First-principles data

[DFT (r2SCAN)] Hf3ZrTi5 (10-10) surface (P-62m, #189) (remark: on the HfTi2 side of (10−10), next to Ti): dissociative adsorption barrier of gas-phase CH4 (r2SCAN) = 0.27 eV, r²SCAN transition state energy for dissociative chemisorption of CH4 = 0.27 eV, adsorption energy ΔE_ads of CH4 dissociated into neighboring fragments, calculated with r2SCAN = -1.04 eV
[DFT-PBEsol] Ta2W9As (P4/nmm, #129): bulk elastic modulus = 256 GPa
[DFT (r2SCAN)] Ni3SnGe (Pnma, #62): ΔHf = -0.24 eV per atom
[r2SCAN+rVV10] LiHgGaGeP4 (I-4, #82): cell volume per atom = 23.6 A^3/atom
[hybrid DFT (HSE06)] InBrCl2 (C2/c, #15): computed bandgap = 4.24 eV
[DFT (r2SCAN)] La3B3N (R3m, #160): ΔHf = -0.72 eV per atom
[DFT (r2SCAN)] Na2Ta5C6 (R-3m): ρ = 9.92 g/cc, cohesive energy per atom = 7.09 eV per atom, total DOS at the Fermi energy = 0.293 per eV per atom
[DFT (r2SCAN)] HoBeSi (I41md): cell volume per atom = 17.2 A^3/atom
[DFT (r2SCAN)] MgSc5N6 (C2/m): equilibrium crystal shape (ECS) elongation = 1, Wulff shape flatness = 1, weighted surface energy of the Wulff shape = 1.31 J m⁻², E_form (5 nm NP) = -1.725 eV per atom, Wulff shape sphericity Ψ = 0.81
[r2SCAN, against HSE06's band edges] ordered CsGa0.5Al0.5TiO4 (P21, #4), hydrogen interstitial (H_i): donor depth below Ec = 1.91 eV, energy of the defect's acceptor level (E_VBM = 0) = 4.18 eV, ionization energy of the deepest defect level, measured from the nearer band edge = 1.91 eV, formation energy of H_i⁺ at the VBM relative to H2 gas = -2.31 eV
[r2SCAN+rVV10] Ba4As2Te (20-3) surface (Cc, #9): surface energy σ = 0.70 J m⁻²
[r2SCAN+rVV10] Ba3O2Te (Cmcm, #63): cell volume per atom = 31.2 A^3/atom